DFT results

With PBEsol, we obtain for YCo4Sn2Ge4 (space group #121) (remark: without LO-TO splitting) a highest zone-center phonon of 328 cm⁻¹.
With rMS-RPBEl, we obtain for a neutral Al-on-Ti antisite in TiRu3Al2 (space group #123) (supercell size: 24 atoms) a density of states within about 0.4 eV of the Fermi level of 0.663 states/eV per atom.